First-principles data

[HSE06 on r²SCAN geometries] amorphous Ga₂O₃, O atom (bonded to 3 Ga; 3.78 Å from the defect) at an O vacancy (charge 0; the missing O was bonded to 3 Ga; nearest metals Ga at 1.4 Å, Ga at 1.5 Å, Ga at 2.3 Å, Ga at 3.3 Å and Ga at 3.3 Å) (remark: such values missed their lab check; a learned potential made the glass): ¹⁷O quadrupolar coupling constant C_Q = 4.70 MHz
[PBEsol on HSE06 geometries] cubic MgO in #225, complex formed by nitrogen substituting for oxygen and aluminum substituting for magnesium, charge +1, spin 1/2, about C2v symmetry, nucleus: O with 6 Mg at 2.10 to 2.14 Å, 2.93 Å from the atom with the most spin, mean of 2 alike: ¹⁷O hyperfine coupling (A_xx + A_yy + A_zz)/3 = -7.51 MHz, ¹⁷O anisotropic HFCC A_aniso (A∥ = A_iso + 2A_aniso) = -10.3 MHz, ¹⁷O C_Q = -1.11 MHz, local spin population from Voronoi analysis = 0.064 electrons
[RPBE on rescaled r²SCAN geometries] NiSi in Pnma, Pt-H pair (Pt on Ni's site and interstitial H), MnP type structure, 96-site supercell, 2.18 Å apart, sharing 1 host neighbour, H beside 2 Ni and 2 Si (remark: not checked against measurements): E_bind (> 0 attractive, < 0 repulsive) = -0.201 eV
[r2SCAN meta-GGA] cubic GaAl₃P₄ in #215, chlorine substituting for phosphorus, an ordered alloy: net atomic charge of Cl from Bader analysis, defect charge state +2 = -0.90 e, net atomic charge of Cl from Bader analysis, defect charge state +1 = -0.93 e, net atomic charge of Cl from Bader analysis, defect charge state 0 = -0.95 e
[r²SCAN-D4//ωB97X-D3(BJ)] reactant complex (RC) of the protolysis Ni(OH)Cl(g) + H₂O(g) → Ni(OH)₂(g) + HCl(g), triplet (remark: not checked against measurements): relative enthalpy ΔH at 298 K (isolated reactants taken as zero) = -74.9 kJ mol⁻¹
[rev-vdW-DF2 on r²SCAN+rVV10 geometries] non-crystalline SiOₓ of composition x = 1.75 (Si₄₀O₇₀ cell), one N2 molecule (remark: not checked against measurements; the glass is a bond-switching model): solution energy at the most stable site (relative to the free gas, negative if bound, median of 5 cells) = -0.28 eV
[r²SCAN+rVV10 on rev-vdW-DF2 geometries] Ta(110) (clean surface), ordered monolayer of the carboxylic acid C19H38O2 (R-COOH → RCOO* + ½ H2, R = octadecyl), 3.72 molecules per nm², 2 per cell (remark: this kind of calculation missed its lab check; such changes were mostly too negative; a carboxylate has bent over, and binds through its carbon too): coating-induced work function change = -1.48 eV
[HISS] an N dangling bond (backed by two Si) near the interface of Si3N4 on Si(001), 1.6 Å into the amorphous Si3N4 from interface 1, total charge -1, reaction: N-H + H in a bond of the channel → bare N + H2 (remark: one path at one site in one model; the bonds that change differ from those named; not checked against measurements): forward activation energy = 2.50 eV, E_TS − E_FS = 0.66 eV, E_FS − E_IS = 1.84 eV
[HSE06 ΔSCF on r²SCAN+rVV10 geometries] OH-terminated α-cristobalite SiO₂(101) bearing 4.9 single Si–OH groups per square nanometer, C atom (in C3H9O3Si; bonded to 3 H and O; one of 3 alike) of the adsorbed product of the step O-H* + SiPh(OMe)3 → O-Si(OMe)3* + C6H6, coverage 0.61 per nm² (remark: not checked against measurements; the product may have lower forms): C 1s core-level shift referenced to C with 3 H neighbours and one O neighbour in SiPh(OMe)3 vapour = 0.29 eV
[HSE06 ΔSCF on r²SCAN+rVV10 geometries] clean (10-10) surface of AlN, surface N atom (bonded to 4 Al; 0.1 Å below the adsorbate-free surface's top heavy atom) beside the adsorbed product of the step TiCl4 → TiCl3* + Cl*, coverage 1.08 per nm² (remark: its lab check passed, but had no case like this; the product may have lower forms): E_B(N 1s) (adsorbate-free surface E_vac = 0, calibrated to one experimental line) = 401.04 eV, N 1s binding energy shift relative to the substrate peak = -0.08 eV
[harmonic transition-state theory on optB88-vdW//rev-vdW-DF2] reaction Rh(MeCp)(chd)* + O* → Rh(chd)* + cyclo[C(CH3)(O)CHCHCHCH]* on Rh(100), chd: 1,3-cyclohexadiene (remark: the same calculation in rev-vdW-DF2 missed its lab check on barriers; the path may rise further; only an estimate, as no saddle converged): log10(k_rev/s⁻¹) at 300 °C, per site at unit coverages = -8.3
[HISS] InGaZnO4 in P2/m, Li on Zn's site next to N on O's site, with its cations ordered, on the O site with 2 Ga + 2 Zn neighbours at a mean 2.03 Å, net spin 1 μB at charge +3 and 2 μB at charge +2, in a metastable form at charge +3 (remark: it has rearranged away from the named sites; one charge is never the lowest (negative U)): configuration coordinate displacement ΔQ for the +3/+2 transition = 3.16 amu^½ Å, ΔR_max between charge states +3 and +2 = 0.24 Å
[DD-PBE0 on HSE06 geometries] m-HfO₂, complex formed by scandium substituting for hafnium and scandium substituting for hafnium, charge -1, spin 1/2, about C1 symmetry, nucleus: Sc with 7 O at 2.06 to 2.33 Å, part of the defect, 2.17 Å from the atom with the most spin (remark: not checked against measurements; this charge is never the stable one): ⁴⁵Sc quadrupolar coupling constant C_Q = -11.2 MHz
[r²SCAN+rVV10//rev-vdW-DF2] SiH₃N(CH₃)₂(ads) → SiH₂N(CH₃)₂(ads) + H(ads) on Mo₃Si(110) (Si termination, Mo precoverage 17.7 nm⁻²), 1.35 nm² cell (remark: the same calculation in rev-vdW-DF2 missed its lab check on clean surfaces' barriers; the saddle is mainly another motion than the bond's breaking): E_a,app (from the gas-phase reactant) = -3.53 eV, ΔE_a,app (covered − clean), with gas-phase reference states = -1.23 eV
[r2SCAN meta-GGA] a-InZnO (In:Zn = 2:1), 11 O atoms (those within 4 Å of the defect) at an O vacancy (charge 0; the missing O was bonded to 3 In; nearest metals In at 1.9 Å, In at 2.0 Å, In at 2.5 Å, Zn at 3.0 Å and Zn at 3.1 Å) (remark: not checked against measurements; a learned potential made the glass): average O 1s XPS binding-energy shift (initial-state approximation, referenced to the same atoms without the defect) = 0.06 eV
[r2SCAN meta-GGA] fluorite CaF₂, potassium substituting for calcium: net atomic charge of K from Bader analysis, defect charge state -1 = 0.87 e
[r²SCAN+rVV10] wurtzite-structure AlN containing 8.33 at.% calcium and 8.33 at.% hafnium relative to total cations, (0001) film at -3% biaxial strain, one quasi-random Al40Ca4Hf4N48 cell, uniform polarization reversal through the layered hexagonal structure: average displacement of the anions with respect to the cations = 1.281 Å, average dynamical charge per anion along the switching path = -2.91 e
[RPBE on r²SCAN geometries] tetragonal MoSi₂ in #139, zirconium substituting for molybdenum (remark: not checked against measurements; may not be converged with the cell's size): heat of solution of zirconium (references: bulk Zr and bulk Mo) = 1.06 eV
[r2SCAN meta-GGA] a-InGaO (In:Ga = 1:1), O atom (bonded to 2 In and 1 Ga; to 2 In and 2 Ga without the defect; 1.82 Å from the defect) at an O vacancy with one H 3.0 Å away (charge +1; as H on metal; the missing O was bonded to 2 In and 2 Ga; the metals nearest to the vacant site are In at 2.2 Å, Ga at 2.4 Å, Ga at 2.4 Å, In at 2.8 Å and Ga at 3.4 Å) (remark: such values missed their lab check; a learned potential made the glass): ¹⁷O quadrupolar coupling constant C_Q = 5.60 MHz, asymmetry parameter η of the electric field gradient tensor = 0.50
[RPBE + harmonic transition-state theory on rescaled r²SCAN geometries and vibrations] cubic PtAl₂ in #225, interstitial boron (Bᵢ) diffusion, at rest B takes a site of Pt and pushes that atom out, under 1 bar each of B2H6 and H2, as if the solution stayed dilute and no compound formed (remark: not checked against measurements; the lowest interstitial has a host atom off its site, which may take a high barrier to reach; in the undisturbed crystal it would dissolve less, bind to vacancies much more strongly and perhaps move faster; reaching this path from the most stable site may cost more; beyond the dilute limit, so only a formal value): log₁₀[Φ/(atoms m⁻¹ s⁻¹)] at 800 °C = 16.0
[harmonic transition-state theory on rev-vdW-DF2] reaction Ru(acac)2(CO)2* → Ru(CH3C(O)CC(CH3)O)(acac)(CO)2* + H* on Al-terminated RuAl(100) precovered with 11.2 H per nm², 1.61 nm² cell, acac: acetylacetonate (remark: this method missed its lab check on clean surfaces' barriers; the barrier may be far too high, as the path may not begin at the reactant's lowest pose; any barrier to entering the layer is left out; may be too fast, as any rise to the separated fragments isn't counted): base-10 logarithm of the reaction probability per incident gas molecule at 300 °C, if not blocked by the layer = 0.0
[TASK] an N vacancy with added OH near the interface of Si3N4 on the polar faces of GaN, 1.2 Å into the amorphous Si3N4 from interface 1, the Ga face, (0001), of GaN against Si3N4 (remark: one site in one model; shallow levels aren't counted; the passivant doesn't stay bonded at the defect): equilibrium charge state with E_F = E_VBM of GaN = 2 e, q (E_F at GaN CBM) = 0.00 e
[PBEsol + non-self-consistent spin-orbit coupling on rescaled r²SCAN geometries] NbSi2 in P6222, free-standing 1.18 nm diameter [2-1-10] nanowire, 36 atoms per repeat, as Nb12Si24, 300 K, current along the wire (remark: not checked against measurements; partly reconstructed from the ideal cut; functionals differ widely on its moments; its moments gain little, and may vanish with more k-points; run without spin, though it may be magnetic): ballistic conductance = 2.01 G₀, ballistic conductance per unit cross-sectional area = 0.143 ×10¹⁵ S/m², ballistic G/A as a fraction of the bulk value = 0.398, conductivity ratio σ/σ_bulk assuming equal, constant relaxation times = 0.162
[r2SCAN meta-GGA] N dangling bond (backed by two Si) with added CH3 near the interface of nitrided SiO2 on Si(001), 2.0 Å into the amorphous SiO2 from interface 2 (remark: one site in one model; shallow levels aren't counted; a lower structure may be missing): defect charge stable across the Si bandgap = 0.00 e
[B3LYP-D4/C-PCM] the first intermediate in the aqueous oxidation of the Ge-Si bond of Ge(SiH3)3-SiH3 (a cluster model of SiGe) by H2O2 with NH3, 3 further explicit waters, etchant at 1 mol/L, its parts already together, multistep oxidation; at this point: with the bond whole: Ge(central)–Si(leaving) bond length = 2.409 Å
[r²SCAN+rVV10] a shorted capacitor of wurtzite Zn0.67Mg0.33O (0001) between Zr-ended ZrN(111) electrodes, 8 cation planes thick, ordered alloy with zigzag chains of the rarer cation, rock-salt ZrN strained to fit the film, single domain (remark: not checked against measurements; an interface reacted): out-of-plane strain at the film centre with respect to bulk constrained to the same in-plane lattice = -0.5 %
[rev-vdW-DF2] SiCl4 adsorbed on Si-terminated TaSi2(10-12) precovered with 6.5 I per nm², 1.53 nm² cell (remark: the surface itself rearranges; an adsorbed state may be short-lived; the search may have missed a lower arrangement of the layer): net Bader charge of the adsorbate = -0.03 e, adsorption-induced work function change = -0.07 eV, wavenumber of the stiffest harmonic adsorbate mode = 594 cm^-1
[r²SCAN with semicore states] amorphous indium gallium zinc oxide with an atomic ratio of In:Ga:Zn = 3:2:1, O atom (bonded to 3 In and 1 Ga at 1.91 to 2.30 Å), defect-free, quenched sample 8 (remark: such values missed their lab check; a learned potential made the glass): ¹⁷O quadrupolar coupling constant C_Q = -1.62 MHz
[r²SCAN+rVV10] bare Cu(110), surface Cu atom (bonded to H and 7 Cu; level with the adsorbate-free surface's top heavy atom; one of 2 alike) beside the adsorbed product of the step N2H4 → NHNH2* + H* (N2H4 dissociates at a bond to H), coverage 0.93 per nm² (remark: the product may have lower forms): length of the Cu–H bond = 1.69 Å, shortest Cu-Cu bond distance = 2.45 Å, max. Cu-Cu bond distance = 2.52 Å
[r²SCAN+rVV10] perovskite-phase SrHfO₃ with 1 bismuth and 1 lithium co-substituted for strontium in every 8 formula units, lowest arrangement found, stress-free, space group Pm, pseudocubic axes a ≤ b ≤ c (remark: not checked against measurements; includes local shifts around the defects): mean Hf polar displacement ⟨u_a⟩ = 0.054 Å, mean Hf polar displacement along the b axis = 0.030 Å, average polar displacement of Hf along c = 0.000 Å
[PW6B95-D3(BJ)//ωB97X-D3(BJ)] the gas-phase ligand exchange Nb(CH3)3Cl2 + SiH3N(CH3)2 → Nb(N(CH3)2)(CH3)2Cl2 + SiH3CH3 (remark: not checked against measurements): molar reaction enthalpy Δ_rH at T = 298 K = -82.9 kJ mol⁻¹
[B3LYP-D4/C-PCM] third transition state in the aqueous cleavage of the Si-N bond of SiH(OH)2-NHSiH3 (a cluster model of silicon nitride) by HF2⁻ with NH4⁺, 3 further explicit waters, etchant at 1 mol/L, its parts already together, associative path; at this point: Si-N breaks: Si(central)–N(leaving) bond length = 2.458 Å, absolute value of the imaginary frequency = 132 cm^-1